- H diffusion away from the bulk at the Al-terminated Al3Ti(110) surface, the most weakly bound atom of an adsorbed layer of 10.0 H atoms/nm² (7 per cell), with the others left on the surface, from its most stable site 2.15 to 5 Å deep to that up to 2.15 Å deep, no tunneling: r2SCAN+rVV10 + harmonic transition-state theory on rescaled rev-vdW-DF2 geometries and vibrations (remark: not checked against measurements) log₁₀[k(200 °C)/s⁻¹] 1.6, log₁₀[k(300 °C)/s⁻¹] 3.6, log₁₀[k(400 °C)/s⁻¹] 5.0
- H3O⁺-mediated Sn–O bond hydrolysis in Sn(OH)3–OSn(OH)3 (SnO2 cluster model) in aqueous solution, 3 further explicit waters, etchant at 1 mol/L, hydrolysis: ωB97M-V/C-PCM//B3LYP-D4 (remark: this method missed its lab check; the change with temperature is unreliable; the metal has fewer neighbors than in many solids, so may react far more easily than its film; the metal may hold too few waters; ωB97M-V's barriers on metals are below measured ones; forms with a further bridge, which can be much lower, were left out) log10(k_Eyring/s⁻¹) per bond at 80 °C with 1 mol/L etchant 4.6, log10(k_Eyring/s⁻¹) per bond at 160 °C with 1 mol/L etchant 6.0
- Ru (P63/mmc), Ti-N pair (Ti on Ru's site and interstitial N), 96-site supercell, 3.36 Å apart, sharing 3 host neighbours, N beside 6 Ru: r2SCAN (remark: not checked against measurements) binding energy (positive for attraction) 0.173 eV
- α-cristobalite SiO2(101) with 4.9 single silanols per nm², band of the Mo-H stretch of MoH bonded to three Cl and O (one mode per cell) at the reacting site after the step O-MoCl4* + SiH4 → O-MoHCl3* + SiH3Cl (earlier: MoCl5 binds at O-H and loses Cl as HCl), 1.6 nm² cell: PBEsol (remark: the product may have lower forms) average interatomic distance in the bonds that stretch 1.668 Å
- elementary step SiH3N(CH3)2* → SiH2N(CH3)2* + H* on the Si termination of tetragonal MoSi2(112) at 14.5 nm⁻² F precoverage, 1.24 nm² cell: harmonic transition-state theory on RPBE//rev-vdW-DF2 (remark: the surface itself rearranges; the layer has a lower arrangement that the search missed; the barrier may be too high, as the path starts above the reactants' lowest state; the layer rearranges into a higher form than its reference, and a lower one may exist; may include a further rebuilding of the surface; may be too fast, as any rise to the separated fragments isn't counted; the reactant is unbound in this method, so this means little) base-10 logarithm of the forward reaction rate constant in s⁻¹ at 200 °C -2.5, base-10 logarithm of the forward reaction rate constant in s⁻¹ at 300 °C 0.3, base-10 logarithm of the forward reaction rate constant in s⁻¹ at 400 °C 2.3
- gaseous Zr(NMe2)2, name: bis(dimethylamido)zirconium: binary-encounter-Bethe (BEB) theory on G0W0 levels//ωB97X-D3(BJ) (remark: not checked against measurements; a ground state's spin is unsure; spin-contaminated) peak electron-impact total ionization cross section (TICS) 24.6 Å², peak position of the electron-impact ionization cross section 66 eV
- initially bare amorphous HfO2, then modified (added HBr: 5.0 per nm²), recoil ejection of H2O from the surface, kick along the outward normal to the group H2O as a whole, which has 1 O-Hf bond to the surface and whose O lies 3.60 Å below the highest atom, 1.19 nm² cell at 0 K, one trajectory after a recoil of 4.162 eV: r2SCAN molecular dynamics (remark: may be off, as the trajectory didn't conserve energy well; a learned potential made the glass) magnetic moment enclosed by the atom-centred spheres of the H2O at a simulation time of 146.87 fs 0.00 Bohr magnetons, magnetic moment enclosed by the atom-centred spheres of the H2O at a simulation time of 177.6 fs 0.00 Bohr magnetons, magnetic moment enclosed by the atom-centred spheres of the H2O at a simulation time of 207.6 fs 0.00 Bohr magnetons, magnetic moment enclosed by the atom-centred spheres of the H2O at a simulation time of 236.1 fs 0.00 Bohr magnetons
- fluorinated wurtzite ZnO(10-10) (F coverage 11.9 nm⁻²), O atom (in C5HF6O2; bonded to C, and to Zn of the surface) of reacted hexafluoroacetylacetone (enol) (split into C5HF6O2 (on Zn) and H (on O)), coverage 0.75 per nm²: HSE06 ΔSCF on r2SCAN+rVV10 geometries (remark: its lab check passed, but had no case like this; the surface is metastable, as it has a lower form; other products may be lower) BE(O 1s) relative to E_vac of the surface prior to adsorption (single-line experimental calibration) 538.35 eV, O 1s binding energy shift relative to the substrate peak 1.10 eV